{"compound": "HfO2", "space_group": "Pca21", "system": "Sr on Hf's site, charge -1, spin 1/2, about C1 symmetry, nucleus: Hf with 7 O at 2.02 to 2.24 Å, 2.08 Å from the atom with the most spin", "method": "DD-PBE0 on HSE06 geometries", "remark": "this charge is never the stable one; the electron may be partly the host's own; the isotropic part lacks core polarization", "isotropic hyperfine coupling constant of ¹⁷⁷Hf [MHz]": -24.5, "¹⁷⁷Hf dipolar HFC A_dip (A∥ = A_iso + 2A_dip) [MHz]": -0.80}